Crystal, Theory, Remark, "Molar enthalpy of reaction, Δ_rH_m, at 298 K [kJ mol⁻¹]"
the gas-phase reaction MoCp(allyl)(CO)2 + H2 → Mo(allyl)H(CO)2 + CpH, r2SCAN-D4//PBE0-D3(BJ), not checked against measurements, 276.3